{"compound": "Cu2MgSiSSe3", "space_group": "Cm", "method": "HSE06 hybrid DFT", "calculated electronic band gap [eV]": 2.2}
{"compound": "Cu3K2RbCl6", "space_group": "C2/m", "method": "HISS", "calculated electronic band gap [eV]": 5.5}